We ran r2SCAN+rVV10 on a 6-atom Ti cluster on TiN(111), with a full layer of O in the places of the next N (lowest heaped or upright form) (remark: an idealized termination) and found that its shortest Ti-Ti distance in the cluster is 2.43 Å, its d_min(O_surf) is 1.99 Å, its net Bader charge of the cluster is 5.06 e, its net Hirshfeld spin moment of the cluster is 5.9 μ_B and its cluster–support adhesion energy, E_adh (gas-phase cluster fixed in the adsorbed geometry as reference, positive for binding) is 15.11 eV.